| Crystal | Symmetry | Functional | Remark | Result |
|---|---|---|---|---|
| HgPb3Te4 | R3m, no. 160 | vdW-DF3-opt2 | - | hole eff. mass (directional harmonic avg.) 0.438 mₑ |
| CaSi2Zn | R-3m, no. 166 | DFT-HSE06 | doubtful | N(E) within ~0.2 eV of E_F 0.337 states/eV per atom |
| Mo2NiPt | I4/mmm, no. 139 | SCAN | - | N(E) within ~0.2 eV of E_F 0.923 states/eV per atom; average Fermi velocity 3.636 10⁵ m/s |
| CuNb2Zr2 | I4/mmm, no. 139 | DFT-PBEsol | - | compression modulus 135 GPa |